With LDA, we obtain for Ga at the Si position in Fe2Al3Si (Fd-3m, No. 227) (1/4 substitution) an average DOS within approximately ±0.4 eV of the Fermi level of 0.603 states/eV per atom.
With GGA-PBEsol, we obtain for the neutral Ge vacancy in CaCoNiGe2 (I-4m2, No. 119) (cell size N_atoms = 25) an average DOS within approximately ±0.4 eV of the Fermi level of 0.736 states/eV per atom, a degree of spin polarisation around EF of -0.17 %, a net magnetic moment of the simulation cell (spin only) of 1.91 μ_B and a maximum local spin moment of 0.333 μ_B.
Calculations on Ag substituting for Sc (15-fold site) in Sc5Ge3 (P63/mcm) (1 in 20) with r²SCAN yield an average DOS within approximately ±0.4 eV of the Fermi level of 0.582 states/eV per atom.
Calculations on Ta at the Nb position (7-fold site) in Nb3B4 (C2/m, No. 12) (1/15 substitution) with GGA-PBEsol yield an average DOS within approximately ±0.4 eV of the Fermi level of 0.295 states/eV per atom.
Calculations on TaW2S4Se2 (Cm, No. 8) with rev-vdW-DF2 yield an average DOS within approximately ±0.4 eV of the Fermi level of 0.324 states/eV per atom.
Calculations on LaScAl2 (Fm-3m, No. 225) with rev-vdW-DF2 yield an average DOS within approximately ±0.4 eV of the Fermi level of 0.507 states/eV per atom.
Calculations on In5NAs2Sb2 (Cm, No. 8) with GGA-PBEsol yield an average DOS within approximately ±0.4 eV of the Fermi level of 0.131 states/eV per atom.
With GGA-PBEsol, we obtain for Mo at the Cr position in CrRh3 (Pm-3m, No. 221) (1/8 substitution) an average DOS within approximately ±0.4 eV of the Fermi level of 0.981 states/eV per atom, a degree of spin polarisation around EF of 33.03 %, a net magnetic moment of the simulation cell (spin only) of 8.98 μ_B and a maximum local spin moment of 1.858 μ_B.
Calculations on Ta substituting for Ti (6-fold site) in Ti2W2AlC3 (P63mc) (25% Ta) with TPSS yield an average DOS within approximately ±0.4 eV of the Fermi level of 0.344 states/eV per atom.
Calculations on Co substituting for Cu in LaScCu4 (Cmmm) (1 in 16) with HSE yield an average DOS within approximately ±0.4 eV of the Fermi level of 0.528 states/eV per atom.
With HSE, we obtain for In at the Al position (11-fold site) in NpAl4 (Imma, No. 74) (with 6.25% indium) (remark: not the ground state) an average DOS within approximately ±0.4 eV of the Fermi level of 0.299 states/eV per atom, a degree of spin polarisation around EF of -1.03 %, a net magnetic moment of the simulation cell (spin only) of 16.19 μ_B and a maximum local spin moment of 3.625 μ_B.
Calculations on Sn at the Al position in Y3AlC3 (Pmma, No. 51) (1/4 substitution) with GGA-PBEsol yield an average DOS within approximately ±0.4 eV of the Fermi level of 0.308 states/eV per atom.
With r²SCAN+rVV10+SOC, we obtain for Ir at the Pt position in Ca3Pt2In3 (P31m, No. 157) (1/6 substitution) an average DOS within approximately ±0.4 eV of the Fermi level of 0.521 states/eV per atom.
Calculations on WSn3S4Se4 (R3m, No. 160) with HISS yield an average DOS within approximately ±0.4 eV of the Fermi level of 0.322 states/eV per atom.
Calculations on Cd at the Zn position (site 2 of 3) in BaZn5 (Cmcm, No. 63) (1/20 substitution) with optB88-vdW yield an average DOS within approximately ±0.4 eV of the Fermi level of 0.404 states/eV per atom.
Calculations on ScAuIn5 (P4/mmm) with SG4 yield an average DOS within approximately ±0.4 eV of the Fermi level of 0.463 states/eV per atom.
With r²SCAN, we obtain for Nb2V3Fe (P63/mmc) an average DOS within approximately ±0.4 eV of the Fermi level of 0.943 states/eV per atom.
Calculations on the neutral Ni vacancy in LaNiAgSi2 (P4/nmm, No. 129) (cell size N_atoms = 30) with N12 yield an average DOS within approximately ±0.4 eV of the Fermi level of 0.455 states/eV per atom.
With HSE12s, we obtain for Ti4Ni2O (Fd-3m, No. 227) an average DOS within approximately ±0.4 eV of the Fermi level of 0.361 states/eV per atom, a degree of spin polarisation around EF of 11.03 % and a maximum local spin moment of 0.774 μ_B.
Calculations on CaPdPtGe2 (I-4m2, No. 119) with r²SCAN yield an average DOS within approximately ±0.4 eV of the Fermi level of 0.476 states/eV per atom.
Calculations on Fe at the Sn position (next to 5 As and 1 S) in Sn4As3S (Cmmm, No. 65) (1/16 substitution) with r²SCAN yield an average DOS within approximately ±0.4 eV of the Fermi level of 0.381 states/eV per atom, a degree of spin polarisation around EF of -3.80 %, a net magnetic moment of the simulation cell (spin only) of 3.177 μ_B and a maximum local spin moment of 3.296 μ_B.
With r²SCAN+rVV10, we obtain for Zn at the Al position (10-fold site) in δ-FeAl3Si2 (Pbcn, No. 60) (1/12 substitution) an average DOS within approximately ±0.4 eV of the Fermi level of 0.255 states/eV per atom.
With r²SCAN+D3(BJ)-ATM, we obtain for CaLa3Ti4O12 (Pm, No. 6) an average DOS within approximately ±0.4 eV of the Fermi level of 0.397 states/eV per atom.
Calculations on Hf4Zr2C3O2 (C2, No. 5) with r²SCAN+rVV10 yield an average DOS within approximately ±0.4 eV of the Fermi level of 0.271 states/eV per atom.